Within r²SCAN+rVV10, trisilylamine adsorbed on bare Mo(110) (molecularly adsorbed at 0.89 per nm²) (remark: this method missed its lab check; partly dissociated, with a bond stretched by over 18%; at best metastable, as a reacted form is lower in r2SCAN+rVV10) is found to have an adsorption energy (negative if bound) of -5.99 eV.